Simulation summary

formula; symmetry; system; method; remark; result
Mg2Ir5B2As; #127; neutral As-on-Mg antisite defect, 40 atoms/cell; DFT-HSE06; -; electronic density of states near the Fermi level (within about 0.4 eV) 0.209 states/eV per atom
CrFe3Sb4; #164; -; r2SCAN+rVV10; doubtful: the run may have ended in a false, metastable or unconverged electronic or spin state; "electronic density of states near the Fermi level (within about 0.4 eV) 0.768 states/eV per atom; spin polarization near the Fermi level -37.20 %; maximum site-projected spin moment 3.483 μ_B"